Q: What does r2SCAN meta-GGA give for Y3In (I4/mmm)?
A: The formation energy is -0.3 eV per atom.

Q: What does r2SCAN meta-GGA give for monoclinic Zn$_{2}$InO$_{2}$(PO$_{4}$) (C2/c)?
A: The formation energy is -2.0 eV per atom.

Task: estimate the r2SCAN meta-GGA result for hexagonal ScCo$_{3}$B$_{2}$ (P6/mmm).
Answer: formation energy -0.5 eV per atom

Task: estimate the r2SCAN meta-GGA result for ζ-Fe$_{2}$C.
Answer: formation energy 0.2 eV per atom
As measured, Fe2C (phase not stated) has a formation enthalpy of 20.6 kJ/mol (298 K).

Task: estimate the r2SCAN meta-GGA result for TcK₂RbO₄ (I4̄2m, No. 121).
Answer: formation energy -1.7 eV per atom

Task: estimate the r2SCAN meta-GGA result for orthorhombic TaMnIrPt (Pmmm).
Answer: formation energy -0.6 eV per atom

Q: What does r²SCAN+U give for triclinic CuNi$_{2}$(PO$_{4}$)$_{2}$ (P$\bar{1}$)?
A: The formation energy is -1.9 eV per atom.

Task: estimate the r2SCAN meta-GGA result for hexagonal V$_{4}$AuSnC$_{2}$ (P$\bar{6}$m2).
Answer: formation energy -0.4 eV per atom

Q: What does r2SCAN meta-GGA give for monoclinic Sc$_{2}$NiPdBi$_{2}$ (Pm)?
A: The formation energy is -0.8 eV per atom.

Task: estimate the r2SCAN meta-GGA result for Hf6CrTe2 (P-62m).
Answer: formation energy -0.3 eV per atom

Q: What does r2SCAN meta-GGA give for monoclinic Pd$_{8}$Al$_{2}$Te (C2/m)?
A: The formation energy is -0.6 eV per atom.

Q: What does r²SCAN+rVV10 give for tetragonal KAcSe$_{4}$ (P4/nbm)?
A: The formation energy is -1.4 eV per atom.

Task: estimate the r2SCAN meta-GGA result for CuSbOSe (Pmc21).
Answer: formation energy -0.7 eV per atom

Task: estimate the r2SCAN meta-GGA result for Y3RuPt2In2Sn (Amm2).
Answer: formation energy -0.9 eV per atom

Task: estimate the r2SCAN meta-GGA result for tetragonal SrCa$_{3}$Ga$_{4}$ (P4/mmm).
Answer: formation energy -0.5 eV per atom

Task: estimate the r²SCAN+U result for trigonal NaCoPuCl$_{6}$ (P$\bar{3}$1c).
Answer: formation energy -1.9 eV per atom

Task: estimate the r²SCAN+U result for monoclinic Na$_{2}$MnP$_{5}$O$_{15}$ (P2$_{1}$/m).
Answer: formation energy -2.4 eV per atom

Q: What does r2SCAN meta-GGA give for monoclinic Hf$_{2}$Zr$_{3}$Co$_{2}$ (C2/m)?
A: The formation energy is -0.1 eV per atom.

Task: estimate the r2SCAN meta-GGA result for orthorhombic Cu$_{2}$ZnAl (Pmm2).
Answer: formation energy -0.2 eV per atom

Q: What does r2SCAN meta-GGA give for monoclinic Ca$_{2}$BiRhO$_{6}$ (P2$_{1}$/c)?
A: The formation energy is -1.9 eV per atom.

Task: estimate the r²SCAN+rVV10 result for tetragonal FrRbTl$_{2}$Cl$_{8}$ (I$\bar{4}$).
Answer: formation energy -1.4 eV per atom

Task: estimate the r²SCAN+rVV10 result for orthorhombic TeO$_{2}$ (Pnma).
Answer: formation energy -1.1 eV per atom
As measured, TeO2 (P41212) has a formation enthalpy of -323.6 kJ/mol (298 K).

Task: estimate the r2SCAN meta-GGA result for hexagonal Th$_{6}$RuSn$_{2}$ (P$\bar{6}$2m).
Answer: formation energy -0.5 eV per atom

Task: estimate the r²SCAN+rVV10 result for triclinic PtC$_{10}$N$_{2}$H$_{8}$Cl$_{4}$ (P$\bar{1}$).
Answer: formation energy -0.1 eV per atom

Q: What does r2SCAN meta-GGA give for tetragonal PrCr$_{2}$Si$_{2}$C (P4/mmm)?
A: The formation energy is -0.4 eV per atom.

Task: estimate the r2SCAN meta-GGA result for hexagonal YMgSn (P$\bar{6}$2m).
Answer: formation energy -0.6 eV per atom

Q: What does r²SCAN+rVV10 give for monoclinic CaC (C2/m)?
A: The formation energy is -0.1 eV per atom.

Task: estimate the r2SCAN meta-GGA result for orthorhombic NiGa$_{2}$Al$_{6}$ (Immm).
Answer: formation energy -0.2 eV per atom

Task: estimate the r²SCAN+rVV10 result for monoclinic C$_{18}$H$_{9}$BO$_{3}$ (C2/c).
Answer: formation energy -0.1 eV per atom

Q: What does r²SCAN+rVV10 give for orthorhombic FrCuThTe$_{3}$ (Cmcm)?
A: The formation energy is -1.2 eV per atom.

Task: estimate the r²SCAN+U+rVV10 result for monoclinic K$_{2}$MnI$_{2}$Br$_{2}$ (C2/m).
Answer: formation energy -1.5 eV per atom

Q: What does r²SCAN+rVV10 give for monoclinic Cs$_{2}$Si$_{2}$Se$_{5}$ (C2/c)?
A: The formation energy is -1.0 eV per atom.